formula, space group, case, theory, remark, result
(0 0 1)-oriented B20 CrGe surface, P2_13, 9.4 Å thin film, DFT (r2SCAN), doubtful, net magnetic moment 0.48 μB per atom
CaAu2AgAl2, P-3m1, "(11-20) surface, 8.9 Å film", DFT (r2SCAN), -, density of states within about 0.2 eV of the Fermi level 0.406 states/eV per atom
(10-11)-oriented rhombohedral Ag3Ga2 surface, R-3, 12.0 Å thin film, DFT (LDA), doubtful, density of states within about 0.2 eV of the Fermi level 0.306 states/eV per atom
triclinic BK2LiO3, P1, "N-on-O substitution (N_{O}) (site 3 of 3), sublattice concentration 1/18", hybrid DFT (HSE06), -, substitution energy 5.13 eV
(0 0 1)-oriented monoclinic LaSe2 surface, P2_1/c, 4.2 Å thin film, DFT-PBEsol, -, ionization potential 5.86 eV
(0 0 1)-oriented tetragonal GeY surface, I4_1/amd, 16.0 Å thin film, DFT (LDA), -, density of states within about 0.2 eV of the Fermi level 0.707 states/eV per atom
(1 1 0)-oriented monoclinic CrF8Sc2 surface, C2/m, 5.1 Å thin film, r²SCAN+rVV10, -, ionization potential 5.87 eV
(1 1 0)-oriented tetragonal CoIr4 surface, I4/m, 12.6 Å thin film, hybrid DFT (HSE06), doubtful: it includes the strain energy of another functional's geometry, surface energy 3.34 J/m²